Calculated properties

crystal, case, method, remark, ¹⁷O quadrupolar coupling constant C_Q [MHz]
non-crystalline In–Ga–Zn oxide with [In]:[Ga]:[Zn] = 3:1:1, "O atom (bonded to 3 In; 3.99 Å from the defect) at interstitial H (charge -1; as a hydroxyl; nearest metals Zn at 2.6 Å, In at 2.9 Å, In at 2.9 Å, Ga at 3.0 Å and In at 3.1 Å)", LAK on r2SCAN geometries, "such values missed their lab check; a learned potential made the glass; it may ionize in a larger cell; metals trap two of the electrons, and in HSE06 such forms are almost never as stable as charge +1", 3.49